Ag6Br5F in No. 156 by r2SCAN+rVV10 -> mean Bader basin volume (Ag) 21.2 Å³, mean Bader basin volume (Br) 31.6 Å³, mean Bader basin volume (F) 15.9 Å³
intermetallic MnNi9Zn2 in No. 123 by r2SCAN meta-GGA -> mean Bader basin volume (Mn) 10.0 Å³, mean Bader basin volume (Ni) 11.3 Å³, mean Bader basin volume (Zn) 10.4 Å³
Y4GeN3 in No. 194 by r2SCAN meta-GGA -> mean Bader basin volume (Y) 14.0 Å³, mean Bader basin volume (Ge) 30.0 Å³, mean Bader basin volume (N) 16.4 Å³
Bi2O5B in No. 36 by r2SCAN meta-GGA -> mean Bader basin volume (Bi) 16.7 Å³, mean Bader basin volume (B) 1.5 Å³, mean Bader basin volume (O) 13.5 Å³
chromium cobalt boride (Cr3Co3B8) in No. 25 by r2SCAN meta-GGA -> mean Bader basin volume (Cr) 8.1 Å³, mean Bader basin volume (Co) 8.9 Å³, mean Bader basin volume (B) 7.0 Å³
potassium calcium tantalum sulfide (KCaTaS4) in No. 11 by r2SCAN+rVV10 -> mean Bader basin volume (K) 21.6 Å³, mean Bader basin volume (Ca) 14.0 Å³, mean Bader basin volume (Ta) 14.1 Å³, mean Bader basin volume (S) 34.5 Å³
strontium phosphide (Sr3P2) in No. 206 by r2SCAN+rVV10 -> mean Bader basin volume (Sr) 23.6 Å³, mean Bader basin volume (P) 53.8 Å³
KPaPuS4 in Imma by r2SCAN+rVV10 -> mean Bader basin volume (K) 22.3 Å³, mean Bader basin volume (Pa) 21.0 Å³, mean Bader basin volume (Pu) 21.6 Å³, mean Bader basin volume (S) 35.6 Å³
nickel rhodium germanide (Ni8Rh2Ge) in No. 12 by r2SCAN meta-GGA -> mean Bader basin volume (Ni) 10.6 Å³, mean Bader basin volume (Rh) 14.2 Å³, mean Bader basin volume (Ge) 12.6 Å³
Pd3Sn2As in Cmc21 by r2SCAN meta-GGA -> mean Bader basin volume (Pd) 18.4 Å³, mean Bader basin volume (Sn) 20.4 Å³, mean Bader basin volume (As) 17.7 Å³
barium strontium germanide (BaSrGe3) in No. 63 by r2SCAN meta-GGA -> mean Bader basin volume (Ba) 28.4 Å³, mean Bader basin volume (Sr) 21.6 Å³, mean Bader basin volume (Ge) 31.2 Å³
AcI2Cl in No. 63 by r2SCAN+rVV10 -> mean Bader basin volume (Ac) 25.3 Å³, mean Bader basin volume (I) 47.4 Å³, mean Bader basin volume (Cl) 34.5 Å³
intermetallic Sr2Ni17 in No. 166 by r2SCAN meta-GGA -> mean Bader basin volume (Sr) 15.8 Å³, mean Bader basin volume (Ni) 12.5 Å³
NiCu2GeSe4 in No. 5 by r2SCAN meta-GGA -> mean Bader basin volume (Cu) 14.8 Å³, mean Bader basin volume (Ni) 14.5 Å³, mean Bader basin volume (Ge) 16.5 Å³, mean Bader basin volume (Se) 26.9 Å³
K2BaCuN6O12 in No. 69 by r2SCAN+U -> mean Bader basin volume (K) 22.4 Å³, mean Bader basin volume (Ba) 22.3 Å³, mean Bader basin volume (Cu) 9.7 Å³, mean Bader basin volume (N) 8.2 Å³, mean Bader basin volume (O) 16.0 Å³
intermetallic SrAu5In2 in No. 71 by r2SCAN meta-GGA -> mean Bader basin volume (Sr) 19.3 Å³, mean Bader basin volume (Au) 24.5 Å³, mean Bader basin volume (In) 19.8 Å³